Simulation summary

Compound, Symmetry, Method, Volume [Å³/atom]
tetragonal niobium digermanide, I4/mmm, PET-OMat-S (machine-learned potential), 16.7
monoclinic YNi2B2, C2/c, r²SCAN, 12.0